DFT results

triclinic Fe₇Sb₁₀O₁₈Br₈ (#2)
functional: r2SCAN+U+rVV10
G: 14 GPa
Young's modulus: 37 GPa

rhombohedral Ca₂NH (#166)
functional: r²SCAN
G: 41 GPa
Young's modulus: 99 GPa

hexagonal Zr₅CuSn₃ (#193)
functional: r²SCAN
G: 69 GPa
Young's modulus: 173 GPa

monoclinic CuSi₂P₃ (#9)
functional: r²SCAN
G: 66 GPa
Young's modulus: 164 GPa

CsBrF6 (R-3)
functional: r²SCAN
G: 6 GPa
Young's modulus: 16 GPa

monoclinic Y₆Sb₅ (#12)
functional: r²SCAN
G: 33 GPa
Young's modulus: 83 GPa

tetragonal PtS
functional: r²SCAN
G: 36 GPa
Young's modulus: 99 GPa

hexagonal V₂RuN (#194)
functional: r²SCAN
G: 142 GPa
Young's modulus: 367 GPa